Simulation summary

According to PBEsol, As_Ge (site 1 of 2) in AuGe5Y8 in #82 (1 in 10) has a near-Fermi-level density of states (DOS, window half-width ≈ 0.4 eV) of 0.587 states/eV per atom.
At the LAK level, C7Ta6Ti in #166 shows a near-Fermi-level density of states (DOS, window half-width ≈ 0.4 eV) of 0.286 states/eV per atom.
According to HISS, Ca_Y in IrNiY2 in #225 (1 in 16) has a near-Fermi-level density of states (DOS, window half-width ≈ 0.4 eV) of 0.386 states/eV per atom.
According to r2SCAN, a neutral Al vacancy (next to 8 Al and 4 Cu) in IrCuAl6 in P4/mmm (32-atom cell) has a near-Fermi-level density of states (DOS, window half-width ≈ 0.4 eV) of 0.384 states/eV per atom.
According to r2SCAN, La4Bi2AsN2 in C2/m has a near-Fermi-level density of states (DOS, window half-width ≈ 0.4 eV) of 0.311 states/eV per atom.
At the HISS level, CoHfMoTi in #216 shows a near-Fermi-level density of states (DOS, window half-width ≈ 0.4 eV) of 0.433 states/eV per atom.
At the r2SCAN+D3(BJ)-ATM level, O_N (next to 3 Hf, 1 Sc and 2 Zr) in Hf2N4ScZr in #10 (1 in 16) shows a near-Fermi-level density of states (DOS, window half-width ≈ 0.4 eV) of 0.274 states/eV per atom.
According to PBEsol, Si substituting for Al (13-fold site) in Ti2RuNi2Al5 in P4/mmm (1 in 20) has a near-Fermi-level density of states (DOS, window half-width ≈ 0.4 eV) of 0.606 states/eV per atom.
At the LDA level, Sn_Ge in GeN3Ti4 in #194 (25% Sn) shows a near-Fermi-level density of states (DOS, window half-width ≈ 0.4 eV) of 0.466 states/eV per atom.
At the LDA level, a neutral Ni-on-Ag antisite in Ni2AgAl3 in P4/mmm (24-atom cell) shows a near-Fermi-level density of states (DOS, window half-width ≈ 0.4 eV) of 0.370 states/eV per atom.
At the HSEsol level, a neutral Zn vacancy in TiPtNiZn in I-4m2 (32-atom cell) (remark: doubtful: the average over energy may be far from the value at the Fermi level itself, and can even change the other way) shows a near-Fermi-level density of states (DOS, window half-width ≈ 0.4 eV) of 0.268 states/eV per atom.
According to r2SCAN+D3(BJ)+SOC, a neutral Pd vacancy in SrPdAuGa2 in Cmme (30-atom cell) has a near-Fermi-level density of states (DOS, window half-width ≈ 0.4 eV) of 0.432 states/eV per atom.
At the r2SCAN+rVV10 level, W substituting for Fe in L10 NiFe in P4/mmm (1 in 16) shows a near-Fermi-level density of states (DOS, window half-width ≈ 0.4 eV) of 0.592 states/eV per atom, a spin polarisation in the vicinity of the Fermi level of -44.49 %, a total spin moment ms of the cell of 51.2 μB and a maximum site-projected spin moment of 3.036 μB.
At the HSE06 level, CuAl2-type iron digermanide shows a near-Fermi-level density of states (DOS, window half-width ≈ 0.4 eV) of 0.224 states/eV per atom, a spin polarisation in the vicinity of the Fermi level of 31.42 % and a maximum site-projected spin moment of 2.548 μB. In the lab, it shows an ordered moment of 1 μB (for Fe, 4.2 K, approximate).
According to HSE06, Au substituting for In in MgAgCuIn in F-43m (1 in 8) has a near-Fermi-level density of states (DOS, window half-width ≈ 0.4 eV) of 0.182 states/eV per atom.
According to optPBE-vdW, neutral V_In (next to 6 In, 7 La and 1 Y) in In6La5Y in #12 (24-atom cell) has a near-Fermi-level density of states (DOS, window half-width ≈ 0.4 eV) of 0.878 states/eV per atom.
According to rMS-RPBEl, AgAl2AuSc2 in #143 has a near-Fermi-level density of states (DOS, window half-width ≈ 0.4 eV) of 0.381 states/eV per atom.
At the GFN1-xTB (tight binding) level, As2Mo9Nb3S6Se16 in #150 (middle pair) shows a near-Fermi-level density of states (DOS, window half-width ≈ 0.4 eV) of 0.517 states/eV per atom.
According to HSE06, Au_Pd (site 1 of 2) in D022 NbPd3 in #139 (1 in 27) has a near-Fermi-level density of states (DOS, window half-width ≈ 0.4 eV) of 0.363 states/eV per atom.
According to mBEEF, Ag substituting for In (site 1 of 2) in PtPd12In3 in P4/mmm (1 in 6) has a near-Fermi-level density of states (DOS, window half-width ≈ 0.4 eV) of 0.947 states/eV per atom.
At the WC level, a neutral Ag interstitial in MgY4Ag5 in P4/mmm (40-atom cell) shows a near-Fermi-level density of states (DOS, window half-width ≈ 0.4 eV) of 0.705 states/eV per atom.
At the r2SCAN level, neutral Ba_i in Ba3O9Sn2Ta in #123 (30-atom cell) shows a near-Fermi-level density of states (DOS, window half-width ≈ 0.4 eV) of 0.206 states/eV per atom.
At the MS-B86bl level, InMg7 in #12 shows a near-Fermi-level density of states (DOS, window half-width ≈ 0.4 eV) of 0.409 states/eV per atom.
At the r2SCAN level, Ta6W5Ru in Immm shows a near-Fermi-level density of states (DOS, window half-width ≈ 0.4 eV) of 0.549 states/eV per atom.